DFT results

Mn_6 cluster adsorbed on Cu(111), best structure from the search, no reaction with the substrate
functional: RPBE
remark: the same calculation in r2SCAN+rVV10 missed its lab check
per-atom dissociation energy of the supported cluster into isolated adatoms: 0.35 eV
binding energy of one atom to the rest of the adsorbed cluster, relative to an isolated adatom (positive if bound): 0.61 eV
binding energy per atom relative to free atoms (positive = bound): 2.39 eV
fragmentation energy, N → 4 + 2 atoms, both fragments adsorbed: 1.10 eV
fragmentation energy, N → 3 + 3 atoms, both fragments adsorbed: 1.00 eV